First-principles data

## double perovskite WCaSr2O6 (#14), Ba_Sr, 1/8 substitution
r2SCAN results
a: 5.794 angstrom
unit-cell edge length b: 5.876 angstrom
cell length c: 10.04 angstrom
average nearest-neighbor distance at the 8-coordinate dopant site: 2.789 angstrom
change in cell volume per atom: 0.977 %

## PbCdSn2Se3S (Cm)
PET-MAD-S 1.6 (machine-learned potential) results
Hill-averaged shear modulus GH: 16.13 GPa
E_Hill: 42.05 GPa
largest normal-mode wavenumber at the simulation cell's Brillouin-zone center: 195.3 1/cm
Voigt-Reuss-Hill Poisson ratio ν_VRH: 0.303
polycrystalline longitudinal sound velocity: 2.972 km/s
S-wave velocity of the polycrystalline material: 1.579 km/s

## Ba2Ag3In6 (P-62m), (10-10) surface, 7.4 Å film
HSE06 results
remark: doubtful: it includes the strain energy of another functional's geometry
surface energy γ: 0.62 J m-2

## Ga4InAlSeS5 (#8)
rMS-RPBEl results
hole conductivity effective mass (directional harmonic mean): 0.561 mₑ

## Hg4CdSeTe4(010) surface (#44), 6.8 Å thin film
TM results
remark: doubtful: it includes the strain energy of another functional's geometry
surface energy γ: 0.21 J m-2

## NiTa2Zr4Ge2 (#38)
OFR2 results
remark: doubtful: it includes the strain energy of another functional's geometry
ΔHf: -0.42 eV per atom

## SrIn5 (Cmmm), (100) surface, 9.4 Å film
HISS results
computed E_gap: 0.00 eV

## PdIrLa2(110) surface (#225), 5.0 Å thin film
r2SCAN results
computed E_gap: 0.00 eV

## Ag2Pt(001) surface (#10), 12.3 Å thin film
r2SCAN+SOC results
surface energy γ: 1.27 J m-2

## LaBa5O6 (#12), V_O^{×} (site 2 of 2), supercell size: 36 atoms
r2SCAN results
density of states N(E) averaged over approximately EF ± 0.4 eV: 0.274 states/eV per atom

## GaHgZnNaO4 (#82)
PBEsol results
K0: 94 GPa

## Mo8WTa3 (#1), V_Mo^{×} (site 7 of 8), supercell size: 24 atoms
r2SCAN results
density of states N(E) averaged over approximately EF ± 0.4 eV: 0.621 states/eV per atom

## BaPd2Bi3 (R-3m), neutral Bi interstitial, 24-atom cell
HISS results
density of states N(E) averaged over approximately EF ± 0.4 eV: 0.249 states/eV per atom

## Mg5TiIr6, (001) film, about 13 Å thick ({110} on the underlying cubic axes)
SOGGA results
density of states N(E) averaged over approximately EF ± 0.2 eV: 0.564 states/eV per atom

## anatase (titania), Mg_Ti, 1/10 substitution
LDA results
remark: doubtful: it includes the strain energy of another functional's geometry
energy of substitution: 6.28 eV

## CoRu3Cu2Al6 (I4mm)
r2SCAN results
volume per atom: 12.8 A^3/atom

## V3Sc2O8(100) surface (#12), 14.9 Å thin film
r2SCAN results
ionization energy: 1.43 eV

## Sc4Rh7Ge6 (Im-3m), Si substituting for Ge, 1 in 12
HSE06 results
energy of substitution: -0.40 eV

## IrSc2O6 (#136), V_O^{×} (site 1 of 2), supercell size: 36 atoms
r2SCAN results
density of states N(E) averaged over approximately EF ± 0.4 eV: 0.598 states/eV per atom

## VMo3Se7Te (#8)
r2SCAN+D3(BJ) results
volume per atom: 20.8 A^3/atom

## VMoO5 (P4/n), Te substituting for Mo, 1 in 4
r2SCAN results
density of states N(E) averaged over approximately EF ± 0.4 eV: 0.135 states/eV per atom
spin polarization P close to the Fermi level: 83.57 %
total magnetic moment per cell: 1.998 μB
largest atomic spin magnetic moment: 0.502 μB

## TaGdNaKO5(100) surface (#129), 8.5 Å thin film
r2SCAN results
electron affinity (EA): 0.89 eV

## wolframite-type nickel molybdate (#13), C_O (next to 2 Mo and 1 Ni), 1/32 substitution
r2SCAN+rVV10 results
remark: not the ground state
total magnetic moment per cell: 16 μB
largest atomic spin magnetic moment: 1.641 μB

## RbAu3Si (R3), Ge substituting for Si, 1 in 7
r2SCAN results
energy of substitution: 0.19 eV